First-principles data

Compound & Space group & Theory & Result & expt. \\
\hline
BaSrIrNiO6 & F-43m & AM05 & max. atomic spin moment m$_{s}$ 1.645 Bohr magnetons & - \\
V3N & P6322 & optB88-vdW & calculated VBM–CBM gap 0.00 eV & V3N (phase not stated): band gap 0 eV (metallic, no gap) \\